Computed values

Crystal, Space group, Functional, Cohesive energy per volume by diffusion Monte Carlo [eV/Å³]
hexagonal ScAlCO, P63mc, derived from r2SCAN and from diffusion Monte Carlo on cohesion (with LDA's fixed nodes), 0.554
monoclinic SiTeS, C2/m, derived from r2SCAN and from diffusion Monte Carlo on cohesion (with LDA's fixed nodes), 0.115
monoclinic Ca3Si8P14, P21/c, derived from r2SCAN and from diffusion Monte Carlo on cohesion (with LDA's fixed nodes), 0.196
Mg3(BO3)2, Pnnm, derived from r2SCAN and from diffusion Monte Carlo on cohesion (with LDA's fixed nodes), 0.644